Formula & Case & Functional & Remark & Result \\
\hline
α-cristobalite SiO2(101) with 4.9 NH2 per nm² & reaction N-H* + Hf(MeCp)2Me(OMe) → N-Hf(MeCp)2Me* + MeOH (Hf(MeCp)2Me(OMe) = methoxo(methyl)bis(methylcyclopentadienyl)hafnium), 1.63 nm² cell & HSE06-D3(BJ)//r2SCAN+rVV10 & not checked against measurements; the gaseous product is hardly bound there; the slab has a lower form; the surface is metastable, as it has a lower form & reaction energy (from the separated reactants to the adsorbed products) 0.19 eV \\
bare W(110) & reaction LaCp3 → C15H14La* + H* (by C-H scission; LaCp3 = tris(cyclopentadienyl)lanthanum) at a full inhibitor layer of aniline (bound by aniline → C6H6N* + ½ H2; 2.7 per nm²), less one molecule per cell,, 1.48 nm² cell, gas at 10 Pa & transition-state theory on rev-vdW-DF2//r2SCAN+rVV10 & not checked against measurements; with estimated vibrations & Arrhenius activation energy of the reaction from the adsorbed state (250 °C) 0.46 eV; log10 of the rate constant of the reaction from the adsorbed state in s⁻¹ (250 °C) 8.7; log10 of the reverse rate constant in s⁻¹ (250 °C) 4.0; log10 of the reaction probability per collision (250 °C) 0.0 \\
clean TiN (100) facet & reaction [C2H5S]* + Ru(EtCp)2 → EtCp* + [C2H5S]Ru(EtCp) (Ru(EtCp)2 = bis(ethylcyclopentadienyl)ruthenium) at a full inhibitor layer of diethyl sulfide (bound by Et2S → C2H5S* + C2H5*; 2.2 per nm²), 1.78 nm² surface unit cell & r2SCAN+rVV10 & not checked against measurements & reaction energy (from the separated reactants to the adsorbed products) 0.75 eV \\
amorphous HfO₂ surface with an OH density of 6.7 nm⁻² & reaction O-H* + HfCl4 → O-HfCl3* + HCl at a full inhibitor layer of benzoic acid (bound by PhCOOH + OH* → C7H5O2* + H2O; 5.0 per nm²), 1.19 nm² supercell, gas pressure 10 Pa & transition-state theory on ωB97M-V//r2SCAN+rVV10 & not checked against measurements; from a constrained structure, not a true saddle; one patch of a glass that a learned potential made; the final products' energy is unknown; with estimated vibrations & log10 of the net rate per site in s⁻¹, ignoring competing reactions (150 °C) -39.3; log10 of the net rate per site in s⁻¹, ignoring competing reactions (250 °C) -32.0; log10 of the net rate per site in s⁻¹, ignoring competing reactions (350 °C) -27.1 \\
β-Si₃N₄(0001) surface terminated with 6.0 Si-H and 6.0 NH groups per nm² & reaction Ru(dmbd)(CO)3 → Ru(dmbd)(CO)2* + CO (Ru(dmbd)(CO)3 = tricarbonyl(2,3-dimethylbutadiene)ruthenium), 1.50 nm² supercell, gas pressure 10 Pa & transition-state theory on HSE06-D3(BJ)//r2SCAN+rVV10 & r2SCAN+rVV10 missed its lab check on sticking probabilities & log10 of the net rate per site in s⁻¹, ignoring competing reactions (150 °C) -17.3; log10 of the net rate per site in s⁻¹, ignoring competing reactions (250 °C) -14.0; log10 of the net rate per site in s⁻¹, ignoring competing reactions (350 °C) -11.7; log10 of the net rate per site in s⁻¹, ignoring competing reactions (450 °C) -10.1 \\
clean Cu(111) surface & reaction HfCl4 → HfCl3* + Cl* at a full inhibitor layer of phenol (bound by phenol → C6H5O* + ½ H2; 4.7 per nm²), less one molecule per cell,, 1.48 nm² supercell, gas pressure 10 Pa & transition-state theory on r2SCAN+rVV10 & not checked against measurements; from a constrained structure, not a true saddle; the inhibitors move aside, over an unknown barrier; with estimated vibrations & log10 of the prefactor of the reaction from the adsorbed state in s⁻¹ (250 °C) 13.1; log10 of the rate constant of the reaction from the adsorbed state in s⁻¹ (250 °C) 8.0 \\
amorphous WO₃ slab with a surface OH density of 4.1 per nm², modeling the native oxide on tungsten & reaction Ru(PhEt)(Et-chd) → Ru(PhEt)* + Et-chd (Ru(PhEt)(Et-chd) = (1-ethyl-1,4-cyclohexadiene)(ethylbenzene)ruthenium), 1.46 nm² supercell, gas pressure 10 Pa & transition-state theory on rev-vdW-DF2//r2SCAN+rVV10 & this method missed its lab check on sticking probabilities; a lower path may exist; an upper limit; from a constrained structure, not a true saddle; one patch of a glass that a learned potential made; with estimated vibrations & log10 of the reaction probability per collision (250 °C) -7.1 \\
TiN(111), with a full layer of NH in the places of the next N versus amorphous SiO2 with 4.1 OH per nm² & initial uptake of MoOCl4 with no inhibitor, gas-phase precursor at a pressure of 10 Pa & transition-state theory on rev-vdW-DF2//r2SCAN+rVV10 (no better than guessing on published processes) & this method missed its lab check on sticking probabilities; first steps on ideal surfaces, not a film's selectivity; one patch of a glass that a learned potential made; the limits are for a further step that takes 1 s or no time; the slab has a lower form; this approach missed its lab check on selectivity; uptake on NH-covered TiN may be too high & lower limit of log10 of the uptake rate on NH-covered TiN over that on SiO2 (550 °C) 1.4; upper limit of log10 of the uptake rate on NH-covered TiN over that on SiO2 (550 °C) 3.2 \\
clean Mo(110) surface & MoO2Cl2 adsorbed on a full inhibitor layer of benzoic acid (bound by PhCOOH → C7H5O2* + ½ H2; 2.0 per nm²), less one molecule per cell,, 1.54 nm² supercell, gas pressure 10 Pa & transition-state theory on rev-vdW-DF2//r2SCAN+rVV10 & not checked against measurements; with estimated vibrations & log10 of the equilibrium fractional coverage by the intact molecule, ignoring reactions (400 °C) 0.0 \\
bare Ru(0001) & reaction Hf(NMe2)4 → C8H23HfN4* + H* (by C-H scission; Hf(NMe2)4 = tetrakis(dimethylamido)hafnium) at a full inhibitor layer of diethyl disulfide (bound by Et2S2 → 2 C2H5S*; 2.5 per nm²), 1.57 nm² cell, gas at 10 Pa & transition-state theory on rev-vdW-DF2//r2SCAN+rVV10 & not checked against measurements; the inhibitors move aside, over an unknown barrier; with estimated vibrations & Arrhenius activation energy of the reaction from the adsorbed state (250 °C) 1.07 eV; log10 of the rate constant of the reaction from the adsorbed state in s⁻¹ (250 °C) -1.7; log10 of the reverse rate constant in s⁻¹ (250 °C) 10.9; log10 of the reaction probability per collision (250 °C) -16.2 \\
product state of Ru(chd)(CO)₃ → Ru(chd)(CO)₂* + CO on amorphous Al₂O₃ with 7.2 OH per nm² & reaction Ru(chd)(CO)2* + H2 → RuH(CO)2(chd·H)* (and then RuC8H10O2 leaves to the gas), 1.11 nm² surface unit cell & HSE06-D3(BJ)//r2SCAN+rVV10 & not checked against measurements; one patch of a glass that a learned potential made; the saddle covers only part of the step; the saddle may be that of another motion; the slab has a lower form & activation barrier (from the adsorbed state) 0.76 eV; transition-state energy (relative to the separated reactants) 0.64 eV \\
hydroxylated (0001) face of hexagonal La₂O₃ at an areal OH density of 10.0 nm⁻² & reaction O-H* + Hf(NMe2)4 → O-Hf(NMe2)3* + HNMe2 (Hf(NMe2)4 = tetrakis(dimethylamido)hafnium), 1.20 nm² surface unit cell & HSE06-D3(BJ)//r2SCAN+rVV10 & not checked against measurements; other bonds change too; the slab has a lower form; the surface has many forms, and lower ones may exist & reaction energy (from the separated reactants to the adsorbed products) -2.54 eV; reaction energy (from the separated reactants to the separated products) -2.28 eV; desorption energy of the gaseous product 0.25 eV \\
product state of Ru(chd)(CO)₃ → Ru(chd)(CO)₂* + CO on amorphous Ta₂O₅ with 4.7 OH per nm² & reaction Ru(chd)(CO)2* + H2 → Ru(chd)(CO)(H2)* + CO, 1.27 nm² supercell, gas pressure 10 Pa & transition-state theory on optB88-vdW//r2SCAN+rVV10 & not checked against measurements; one patch of a glass that a learned potential made; the ligand could probably leave far faster unaided; the precursor's own reaction is doubtful; the slab has a lower form; with estimated vibrations & log10 of the net rate per site in s⁻¹, ignoring competing reactions (150 °C) -15.6; log10 of the net rate per site in s⁻¹, ignoring competing reactions (250 °C) -11.9; log10 of the net rate per site in s⁻¹, ignoring competing reactions (350 °C) -9.3; log10 of the net rate per site in s⁻¹, ignoring competing reactions (450 °C) -7.5 \\